First-principles data

zinc indium telluride (ZnIn$_{2}$Te$_{4}$) (R3m) | r²SCAN+rVV10 | magnetic moment 0.00 μB per atom
ZrCl2 (P-1) | r²SCAN+D4 | magnetic moment 0.00 μB per atom
spinel Co$_{2}$MnS$_{4}$ | DFT (PBE) | magnetic moment 0.00 μB per atom
Sr3La6Co2N9 (I4/mmm) | r2SCAN meta-GGA | magnetic moment 0.00 μB per atom
thoria (ThO$_{2}$) (P4/nmm) | DFT (PBE) | magnetic moment 0.00 μB per atom
F8 Fe2 Mn3 O2 (P$\bar{4}$2$_{1}$m) | r2SCAN meta-GGA | magnetic moment 0.00 μB per atom
As2 Ni1 Rb2 (Pnma) | r2SCAN meta-GGA | magnetic moment 0.00 μB per atom
C2 I3 O2 Os1 (Cm) | r²SCAN+rVV10 | magnetic moment 0.00 μB per atom
MoIr (P4/mmm) | r2SCAN meta-GGA | magnetic moment 0.00 μB per atom
Cs1 O6 Sc1 Se2 (R$\bar{3}$m) | DFT (PBE) | magnetic moment 0.00 μB per atom
F3 H4 N1 S1 (P$\bar{1}$) | PBE+D3 | magnetic moment 0.00 μB per atom
Al1 Li7 (Pm$\bar{3}$) | DFT (PBE) | magnetic moment 0.00 μB per atom
Cl1 Gd1 H2 O2 (P2$_{1}$/m) | DFT (PBE) | magnetic moment 0.00 μB per atom
Be1 O3 Si1 (Pbcm) | r2SCAN meta-GGA | magnetic moment 0.00 μB per atom
TiNi6Al (P4/mmm) | r2SCAN meta-GGA | magnetic moment 0.00 μB per atom
Ni3 Ti2 (I4/mmm) | r2SCAN meta-GGA | magnetic moment 0.00 μB per atom